DFT results

We ran r2SCAN meta-GGA on tetragonal NaTa7W10Sb2 (P4/mmm) and found that its mean surface energy of the equilibrium shape is 0.79 J/m², its share of the equilibrium shape on its main form of face is 78 %, its flatness of the equilibrium shape is 6.95, its elongation of the equilibrium shape is 1, its sphericity of the equilibrium shape is 0.52 and its formation energy of a 5 nm particle is 0.082 eV per atom.
When C15 HfW2 (Fd-3m) is calculated with r2SCAN meta-GGA, the mean surface energy of the equilibrium shape is 3.28 J/m², the flatness of the equilibrium shape is 1, the elongation of the equilibrium shape is 1, the sphericity of the equilibrium shape is 0.98 and the formation energy of a 5 nm particle is 0.291 eV per atom.
We ran r2SCAN+U on K3Mo4O12 (R-3) and found that its mean surface energy of the equilibrium shape is 0.31 J/m², its share of the equilibrium shape on its main form of face is 74 %, its flatness of the equilibrium shape is 1, its elongation of the equilibrium shape is 2.97, its sphericity of the equilibrium shape is 0.81 and its formation energy of a 5 nm particle is -2.057 eV per atom.
We ran r2SCAN+U on monoclinic Sr6Ti5O14(O2)2 (P21/c) and found that its mean surface energy of the equilibrium shape is 0.88 J/m², its share of the equilibrium shape on its main form of face is 51 %, its flatness of the equilibrium shape is 1.79, its elongation of the equilibrium shape is 1.09, its sphericity of the equilibrium shape is 0.81 and its formation energy of a 5 nm particle is -3.083 eV per atom.
We ran r2SCAN+rVV10 on cubic GeSi7C8 (F-43m) and found that its mean surface energy of the equilibrium shape is 3.43 J/m², its flatness of the equilibrium shape is 1, its elongation of the equilibrium shape is 1, its sphericity of the equilibrium shape is 0.94 and its formation energy of a 5 nm particle is 0.051 eV per atom.
When tetragonal KLiIn2S4 (I-42m) (face: (0 0 1)) is calculated with r2SCAN+rVV10 (remark: with most of the surface rearranged), the mean surface energy of the equilibrium shape is 0.32 J/m², the share of the equilibrium shape on its main form of face is 61 %, the flatness of the equilibrium shape is 1, the elongation of the equilibrium shape is 1.03, the sphericity of the equilibrium shape is 0.85 and the formation energy of a 5 nm particle is -0.945 eV per atom.
We ran r2SCAN meta-GGA on orthorhombic Cs2Ir5O10 (Amm2) and found that its mean surface energy of the equilibrium shape is 0.31 J/m², its share of the equilibrium shape on its main form of face is 72 %, its flatness of the equilibrium shape is 5.89, its elongation of the equilibrium shape is 1.03, its sphericity of the equilibrium shape is 0.58 and its formation energy of a 5 nm particle is -0.873 eV per atom.
When Hf2TiO6 (P-1) is calculated with r2SCAN meta-GGA, the mean surface energy of the equilibrium shape is 0.93 J/m², the share of the equilibrium shape on its main form of face is 31 %, the flatness of the equilibrium shape is 1.18, the elongation of the equilibrium shape is 1.37, the sphericity of the equilibrium shape is 0.85 and the formation energy of a 5 nm particle is -3.499 eV per atom.
When Hf3CoCu3Si2 (P-62m) (face: (0 0 1)) is calculated with r2SCAN+rVV10, the mean surface energy of the equilibrium shape is 2.29 J/m², the flatness of the equilibrium shape is 1, the elongation of the equilibrium shape is 1.08, the sphericity of the equilibrium shape is 0.96, the formation energy of a 5 nm particle is -0.211 eV per atom and the share of the equilibrium shape on {0001} is 4 %.
We ran r2SCAN+U on cubic Na3CuF6 (Ia-3) (remark: with most of the surface rearranged) and found that its mean surface energy of the equilibrium shape is 0.54 J/m², its flatness of the equilibrium shape is 1, its elongation of the equilibrium shape is 1, its sphericity of the equilibrium shape is 0.95 and its formation energy of a 5 nm particle is -2.423 eV per atom.
We ran r2SCAN meta-GGA on CsHf2Rh8Sb2 (P4/mmm) and found that its mean surface energy of the equilibrium shape is 0.63 J/m², its share of the equilibrium shape on its main form of face is 71 %, its flatness of the equilibrium shape is 4.68, its elongation of the equilibrium shape is 1, its sphericity of the equilibrium shape is 0.63 and its formation energy of a 5 nm particle is -0.518 eV per atom.
We ran r2SCAN+rVV10 on rhombohedral K3CuS2 (R-3c) and found that its mean surface energy of the equilibrium shape is 0.37 J/m², its share of the equilibrium shape on its main form of face is 54 %, its flatness of the equilibrium shape is 1, its elongation of the equilibrium shape is 1.39, its sphericity of the equilibrium shape is 0.92 and its formation energy of a 5 nm particle is -0.991 eV per atom.
When CsGd2Ru8Si4As4 (P4/mmm) is calculated with r2SCAN meta-GGA, the mean surface energy of the equilibrium shape is 0.43 J/m², the share of the equilibrium shape on its main form of face is 80 %, the flatness of the equilibrium shape is 8.06, the elongation of the equilibrium shape is 1 and the sphericity of the equilibrium shape is 0.50.
We ran r2SCAN meta-GGA on trigonal Sr2(SeO4)2·H2O (P3121) (remark: with most of the surface rearranged) and found that its mean surface energy of the equilibrium shape is 0.36 J/m², its share of the equilibrium shape on its main form of face is 78 %, its flatness of the equilibrium shape is 1, its elongation of the equilibrium shape is 2.06, its sphericity of the equilibrium shape is 0.82 and its formation energy of a 5 nm particle is -1.625 eV per atom.
We ran r2SCAN meta-GGA on trigonal KSc8Se6S6 (P-3m1) and found that its mean surface energy of the equilibrium shape is 0.26 J/m², its share of the equilibrium shape on its main form of face is 62 %, its flatness of the equilibrium shape is 4.15, its elongation of the equilibrium shape is 1, its sphericity of the equilibrium shape is 0.66 and its formation energy of a 5 nm particle is -1.941 eV per atom.
We ran r2SCAN meta-GGA on triclinic NaMg6AlGe3O13(OH)F (P-1) and found that its mean surface energy of the equilibrium shape is 0.61 J/m², its share of the equilibrium shape on its main form of face is 71 %, its flatness of the equilibrium shape is 4.62, its elongation of the equilibrium shape is 1.08, its sphericity of the equilibrium shape is 0.61 and its formation energy of a 5 nm particle is -2.478 eV per atom.